First-principles data

gaseous CoCl2(NHMe2), name: dichloro(dimethylamine)cobalt; r²SCAN-D4//ωB97X-D3(BJ) (remark: not checked against measurements; an electronic state is unsure); VDE (anion optimizes to a loose complex of fragments) 2.90 eV
gaseous CrO2F, name: fluorodioxochromium; PBE0-D3(BJ)//ωB97X-D3(BJ) (remark: not checked against measurements); vertical electron detachment energy of the anion 3.64 eV
gaseous RuF2Cl2, name: dichlorodifluororuthenium; PBE0-D3(BJ)//ωB97X-D3(BJ) (remark: not checked against measurements); vertical electron detachment energy of the anion 4.55 eV
gaseous CH2OH, name: hydroxymethyl radical; ωB97M-V//ωB97X-D3(BJ) (remark: not checked against measurements; the ion is at best metastable); vertical electron detachment energy of the anion 0.65 eV
gaseous ScBr, name: scandium monobromide; r²SCAN-D4//ωB97X-D3(BJ) (remark: not checked against measurements); vertical electron detachment energy of the anion 1.08 eV
gaseous RuO(OH)2, name: dihydroxooxoruthenium; ωB97M-V//ωB97X-D3(BJ) (remark: not checked against measurements); vertical electron detachment energy of the anion 2.26 eV
gaseous Ir(C5Me5)(CO), name: carbonyl(pentamethylcyclopentadienyl)iridium; r²SCAN-D4//ωB97X-D3(BJ) (remark: not checked against measurements); vertical electron detachment energy of the anion 1.44 eV
gaseous GaMe2I, name: iododimethylgallium; CCSD(T)//ωB97X-D3(BJ) (remark: not checked against measurements; probably a little low, as the bonds to iodine come out too short); vertical electron detachment energy of the anion 1.63 eV
gaseous Ru(CO)(CNMe), name: carbonyl(methyl isocyanide)ruthenium; CCSD(T)//ωB97X-D3(BJ) (remark: not checked against measurements; lacks the spin-orbit correction); vertical electron detachment energy of the anion 1.93 eV
gaseous CrO2Br, name: bromodioxochromium; ωB97M-V//ωB97X-D3(BJ) (remark: not checked against measurements; spin-contaminated); vertical electron detachment energy of the anion 4.09 eV
gaseous BMe2(NH3), name: amminedimethylboron; ωB97M-V//ωB97X-D3(BJ) (remark: not checked against measurements; the ion is at best metastable); VDE (anion optimizes to a loose complex of fragments) 0.64 eV
gaseous RhCp(CNMe), name: (cyclopentadienyl)(methyl isocyanide)rhodium; ωB97M-V//ωB97X-D3(BJ) (remark: not checked against measurements; spin-contaminated); vertical electron detachment energy of the anion 1.60 eV
gaseous Hf(OH), name: hydroxohafnium; ωB97M-V//ωB97X-D3(BJ) (remark: not checked against measurements; an electronic state is unsure; not a one-electron transition, so may not be a spectrum's first strong band; more diffuse functions might bind the anion more; the ion is at best metastable); vertical electron detachment energy of the anion -0.07 eV
gaseous Hf(SiH3)(OMe)3, name: trimethoxo(silyl)hafnium; PBE0-D3(BJ)//ωB97X-D3(BJ) (remark: not checked against measurements; the ion is at best metastable); vertical electron detachment energy of the anion 0.96 eV
gaseous CH2(SiCl3)2, name: bis(trichlorosilyl)methane; PBE0-D3(BJ)//ωB97X-D3(BJ) (remark: not checked against measurements); vertical electron detachment energy of the anion 2.97 eV
gaseous Ni(CO)3(SMe2), name: tricarbonyl(dimethyl sulfide)nickel; ωB97M-V//ωB97X-D3(BJ) (remark: not checked against measurements); VDE (anion optimizes to a loose complex of fragments) 1.25 eV
gaseous (SiMe2OMe)2O, name: 1,3-dimethoxytetramethyldisiloxane; ωB97M-V//ωB97X-D3(BJ) (remark: not checked against measurements; spin-contaminated; the ion is at best metastable); VDE (anion optimizes to a loose complex of fragments) 4.17 eV
gaseous Ru(PMe3), name: (trimethylphosphine)ruthenium; B2GP-PLYP-D3(BJ)//ωB97X-D3(BJ) (remark: not checked against measurements); vertical electron detachment energy of the anion 0.31 eV
gaseous (SiF3)2O, name: hexafluorodisiloxane; PBE0-D3(BJ)//ωB97X-D3(BJ) (remark: not checked against measurements; the ion is at best metastable); vertical electron detachment energy of the anion 2.91 eV
gaseous TiCl2(NH2)2, name: diamidodichlorotitanium; CCSD(T)//ωB97X-D3(BJ) (remark: not checked against measurements; a large triples correction); vertical electron detachment energy of the anion 1.93 eV
gaseous RuF2(CO)2, name: dicarbonyldifluororuthenium; r²SCAN-D4//ωB97X-D3(BJ) (remark: not checked against measurements); vertical electron detachment energy of the anion 4.25 eV
gaseous GeH3I, name: iodogermane; CCSD(T)//ωB97X-D3(BJ) (remark: not checked against measurements; probably a little low, as the bonds to iodine come out too short); vertical electron detachment energy of the anion 1.99 eV
gaseous Ru(NH3), name: ammineruthenium; CCSD(T)//ωB97X-D3(BJ) (remark: not checked against measurements); VDE (anion optimizes to a loose complex of fragments) 1.20 eV
gaseous CF3C≡CH, name: 3,3,3-trifluoropropyne; ωB97M-V//ωB97X-D3(BJ) (remark: not checked against measurements; unsure, as CCSD(T) disagrees; the ion is at best metastable); vertical electron detachment energy of the anion 1.40 eV